First-principles data

With DFT-HSE06, we obtain for Si_C–Mg_C in diamond (carbon) (charge -1, spin 1/2, about Cs symmetry, nucleus: C with 4 C at 1.51 to 1.55 Å, 4.41 Å from the atom with the most spin, mean of 2 alike) a ¹³C Fermi contact term a of 13.7 MHz, an anisotropic ¹³C HFC A_aniso (A∥ = A_iso + 2A_aniso) of 1.06 MHz, a spin-up minus spin-down electron count in the atom's Voronoi cell of 0.011 electrons, a l = 0 projected spin population in the atom's PAW sphere of 0.002 electrons and a l = 1 component of the spin population in the atom's PAW sphere of 0.004 electrons.
With PBEsol on HSE06 geometries, we obtain for the point defect Ptᵢ in 4H-carborundum (space group P6₃mc) (4H polytype, charge +1, spin 1/2, about C1 symmetry, nucleus: C with 3 Si at 1.79 to 2.17 Å and 1 Pt at 1.93 Å, with the most spin) a ¹³C Fermi contact term a of 62.1 MHz, an anisotropic ¹³C HFC A_aniso (A∥ = A_iso + 2A_aniso) of 37.3 MHz and a spin-up minus spin-down electron count in the atom's Voronoi cell of 0.407 electrons.